Simulation summary

RuCu8Al3 [P3m1]; HSE06; average DOS within approximately ±0.4 eV of the Fermi level 0.299 states/eV per atom
ZrMoS<sub>2</sub>Te<sub>2</sub> [P3m1, #156], Mo-site Nb, 1 out of 4; SCAN+rVV10; average DOS within approximately ±0.4 eV of the Fermi level 0.378 states/eV per atom